First-principles data

## ordered InAs$_{0.125}$P$_{0.875}$ (Pm), H interstitial defect
the study of a defect (r2SCAN+rVV10, against HSE06's band edges) results
ΔH$_{f}$ of the defect at E$_{F}$ = E$_{VBM}$ + E$_{g}$/2 in its most favorable growth limit: 1.62 eV

## TlDySe2 (R-3m), interstitial H
the study of a defect (r2SCAN+rVV10, against HSE06's band edges) results
ΔH$_{f}$ of the defect at E$_{F}$ = E$_{VBM}$ + E$_{g}$/2 in its most favorable growth limit: 1.40 eV
formation energy of interstitial H⁺ with the Fermi level at the valence band maximum: 1.75 eV

## chalcopyrite CuBSe2 (I-42d), Ni on Cu's site
the study of a defect (r2SCAN, against HSE06's band edges) results
ΔH$_{f}$ of the defect at E$_{F}$ = E$_{VBM}$ + E$_{g}$/2 in its most favorable growth limit: 0.71 eV

## AgGaTeSe (I2$_{1}$2$_{1}$2$_{1}$), Zn substitutional on Ga
the study of a defect (r2SCAN+rVV10, against HSE06's band edges) results
ΔH$_{f}$ of the defect at E$_{F}$ = E$_{VBM}$ + E$_{g}$/2 in its most favorable growth limit: 0.59 eV